{"formula": "BiIn₂IrO₈", "sg": "Cmmm", "case": "neutral O monovacancy (next to 1 Bi, 1 In and 1 Ir), simulation box of 24 atoms", "xc": "DFT-PBEsol", "remark": "not the ground state; doubtful: the moment doesn't fit the electron count, so bands are partly filled on this k-mesh", "mean density of states in a window of roughly ±0.4 eV centred on EF [states/eV per atom]": 0.318, "near-EF spin polarization [%]": 5.72, "total spin moment ms of the cell [μ_B]": 3.401, "largest on-site spin moment [μ_B]": 0.714}
{"formula": "Y4TeSe2", "sg": "R-3m", "case": "neutral Se vacancy, 28-atom cell", "xc": "DFT-PBEsol", "mean density of states in a window of roughly ±0.4 eV centred on EF [states/eV per atom]": 0.684}